[DFT (PBEsol)] Ag2PdBr4 (P4/mmm, no. 123), same cell size and shape as K2PdBr4: lowest optical-branch frequency at the BZ center (negative for an imaginary mode) = -86.76 cm^-1
[DFT (PBEsol)] CoAu3AgCd3 (P4mm, no. 99), uniaxial strain ∥ [001]: -2.4%: DOS within ~0.2 eV of EF = 0.567 states/eV per atom, electron spin polarization in an energy window around EF = -47.76 %, highest spin moment of any atom = 1.540 μB